At the WC level, Zn(Al) in B2 nickel monoaluminide (12.5% Zn-doped) shows a density of states within about 0.4 eV of the Fermi level of 0.478 states/eV per atom. According to rVV10, Vac(As)× (3-fold site) in As3Se2 (space group R-3m) (35 atoms per supercell) has a density of states within about 0.4 eV of the Fermi level of 0.399 states/eV per atom. According to r2SCAN+SOC, Hg(Al) in intermetallic MgAu8Al2 (space group P-1) (1 in every 6 substituted) has a density of states within about 0.4 eV of the Fermi level of 0.244 states/eV per atom. At the r2SCAN+rVV10 level, Cd(Ta) (site 2 of 2) in 6R-tantalum disulphide (1 in every 8 substituted) shows a density of states within about 0.4 eV of the Fermi level of 0.423 states/eV per atom. At the LDA level, intermetallic Sc3Ir2Cu (space group P2/m) shows a density of states within about 0.4 eV of the Fermi level of 0.542 states/eV per atom. According to r²SCAN, Zn3BN3 (space group P4/mmm) has a density of states within about 0.4 eV of the Fermi level of 0.046 states/eV per atom. At the r2SCAN+SOC level, H(i)× in barium copper phosphide (BaCu2P2) (space group P4/nmm) (30 atoms per supercell) shows a density of states within about 0.4 eV of the Fermi level of 0.302 states/eV per atom. According to r2SCAN+rVV10, C40 vanadium disilicide has a density of states within about 0.4 eV of the Fermi level of 0.442 states/eV per atom.